(2×2)-O_hcp/Ru(0001) at θ_O = 0.25, surface Ru atom (bonded to 9 Ru, and to I and Ti of the adsorbate; 1.1 Å below the adsorbate-free surface's top heavy atom; one of 2 alike) beside intact adsorbed TiI4, adsorbate coverage of 0.99 per nm²
functional: r2SCAN ΔSCF on r2SCAN+rVV10 geometries
remark: its lab check passed, but had no case like this; partly dissociated, with a bond stretched by over 18%; at best metastable, as a reacted form is lower; a bond of the surface opens
Ru 3d5/2 core-level binding energy (CLBE, Fermi-level reference, aligned to one measured peak): 279.74 eV
Ru 3d5/2 BE shift from the substrate signal: -0.26 eV
initial-state term of ΔEB(Ru 3d5/2) relative to the substrate line: -0.23 eV
Ru 3d5/2 final-state shift vs. the substrate line: -0.03 eV

bare (110) face of RuAl, surface Ru atom (bonded to 6 Al and 4 Ru, and to Cl of the adsorbate; level with the adsorbate-free surface's top heavy atom; one of 2 alike) beside reacted MoCl5 (split into Cl4Mo (on Al and Ru) and Cl (on Al and Ru)), adsorbate coverage of 1.00 per nm²
functional: r2SCAN ΔSCF on r2SCAN+rVV10 geometries
remark: its lab check passed, but had no case like this; its calibration, in a metal, may not carry over; other products may be lower
Ru 3d5/2 core-level binding energy (CLBE, Fermi-level reference, aligned to one measured peak): 278.60 eV

(101)-oriented α-cristobalite SiO₂ with a single-silanol surface concentration of 4.9 × 10¹⁴ cm⁻², Ru atom (in C5H5Ru; bonded to 5 C, and to 2 O of the surface) of the adsorbed product of the step O-H* + RuCp2 → O-Ru(C5H5)* + CpH, adsorbate coverage of 0.61 per nm²
functional: PBEsol ΔSCF on r2SCAN+rVV10 geometries
remark: its lab check passed, but had no case like this; its calibration, in a metal, may not carry over; the product may have lower forms; less sure for a transition metal in a compound
Ru 3d5/2 binding energy (referenced to the vacuum level of the adsorbate-free surface, calibrated to one measured line): 286.29 eV